Computed values

Crystal, Symmetry, System, Method, Result
LaNi2SbAs, P4/nmm, "(112) surface, no spin", r2SCAN meta-GGA, vacuum work function 4.01 eV
BeLuGe, "P-6m2, hexagonal", -, r2SCAN+rVV10, bulk modulus B0 102 GPa